DFT results

Within r²SCAN, Zn2SnO4 (P4122) with Ta/(Ta+Sn) = 6.25% (7.7×10²⁰ cm⁻³) (non-SOC calculation, ordered array of neutral impurities, host at its undoped r2SCAN lattice constants) (remark: not checked against measurements) is found to have a dopant scattering potential for electrons (rms matrix element times cell volume, between states 0.63 Å⁻¹ apart and 1.11 eV from the band edge) of 33 eV Å³.
Within LAK on r2SCAN geometries, Zn2SnO4 (P4122) with Si/(Si+Zn) = 3.12% (7.7×10²⁰ cm⁻³) (neutral impurity under periodic boundary conditions, site surrounded by 4 O, site-symmetry group 2, cell held at the undoped r2SCAN lattice, without spin-orbit coupling) (remark: not checked against measurements; another form is close in energy, and other methods may prefer it) is found to have a dopant scattering potential for electrons (rms matrix element times cell volume, between states 0.63 Å⁻¹ apart and 1.11 eV from the band edge) of 93 eV Å³.
Within HSE06 on r2SCAN geometries, InGaZnO4 (R3m) with Sc on 11.1% of the Zn sites (1.4×10²¹ cm⁻³) (crystal with Ga and Zn in separate layers, periodic array of neutral dopants, at the undoped r2SCAN lattice, no spin-orbit coupling) (remark: not checked against measurements) is found to have a dopant scattering potential for electrons (rms matrix element times cell volume, between states 0.73 Å⁻¹ apart and 1.51 eV from the band edge) of 12 eV Å³.
wurtzite CdS (P63mc) with Cl on 1.39% of the S sites (2.8×10²⁰ cm⁻³) (periodic array of neutral dopants, at the undoped r2SCAN+rVV10 lattice, no spin-orbit coupling) was studied in LAK on r2SCAN geometries (remark: not checked against measurements), where its dopant scattering potential for electrons (rms matrix element times cell volume, between states 0.31 Å⁻¹ apart and 0.46 eV from the band edge) equals 170 eV Å³.
F-doped Zn2SnO4 (P4122), 3.12% F_O, 1.5×10²¹ cm⁻³ (neutral dopants in a periodic supercell, site with 3 Zn and 1 Sn neighbours, lattice fixed at the undoped host's r2SCAN values, site symmetry 1, without spin-orbit coupling) was studied in HSE06 on r2SCAN geometries (remark: not checked against measurements; another form is close in energy, and other methods may prefer it), where its dopant scattering potential for electrons (rms matrix element times cell volume, between states 0.81 Å⁻¹ apart and 1.69 eV from the band edge) equals 16 eV Å³.
rutile GeO2 (P42/mnm) with Si/(Si+Ge) = 6.25% (2.2×10²¹ cm⁻³) (non-SOC calculation, ordered array of neutral impurities, host at its undoped r2SCAN lattice constants) was studied in LAK on r2SCAN geometries (remark: not checked against measurements), where its dopant scattering potential for electrons (rms matrix element times cell volume, between states 0.90 Å⁻¹ apart and 1.89 eV from the band edge) equals 37 eV Å³.
bulk InN (P63mc) in which germanium occupies 6.25% of the indium positions (impurity density 2.0×10²¹ cm⁻³) (non-SOC calculation, ordered array of neutral impurities, host at its undoped r2SCAN lattice constants) was studied in HSE06 on r2SCAN geometries (remark: not checked against measurements), where its dopant scattering potential for electrons (rms matrix element times cell volume, between states 0.55 Å⁻¹ apart and 1.44 eV from the band edge) equals 60 eV Å³.
Within HSE06 on r2SCAN geometries, AlP (F-43m) with 6.25% of the P atoms replaced by Se (1.5×10²¹ cm⁻³) (non-SOC calculation, ordered array of neutral impurities, host at its undoped r2SCAN lattice constants) (remark: not checked against measurements) is found to have a dopant scattering potential for electrons (rms matrix element times cell volume, between states 1.15 Å⁻¹ apart and 0.00 eV from the band edge) of 75 eV Å³.
diamond (Fd-3m) with Bi on 1.56% of the C sites (2.8×10²¹ cm⁻³) (periodic array of neutral dopants, at the undoped r2SCAN lattice, no spin-orbit coupling) was studied in TASK on r2SCAN geometries (remark: not checked against measurements; its carriers are neither clearly free nor bound), where its dopant scattering potential for electrons (rms matrix element times cell volume, between states 0.88 Å⁻¹ apart and 0.00 eV from the band edge) equals 15 eV Å³.
Within LAK on r2SCAN geometries, cubic SrTiO3 (Pm-3m) with Nb on 6.25% of the Ti sites (1.0×10²¹ cm⁻³) (periodic array of neutral dopants, at the undoped r2SCAN lattice, no spin-orbit coupling) (remark: not checked against measurements; forms that distort the whole host were lower) is found to have a dopant scattering potential for electrons (rms matrix element times cell volume, between states 0.80 Å⁻¹ apart and 0.09 eV from the band edge) of 25 eV Å³.
crystalline GaAlAs2 (P-4m2) with 6.8×10²⁰ cm⁻³ of Si impurities at 6.25% Ga-site occupancy (long-range-ordered alloy, regularly spaced neutral dopants, constrained to the pristine r2SCAN cell, no SO coupling) was studied in r²SCAN (remark: not checked against measurements), where its dopant scattering potential for electrons (rms matrix element times cell volume, between states 1.11 Å⁻¹ apart and 0.00 eV from the band edge) equals 94 eV Å³.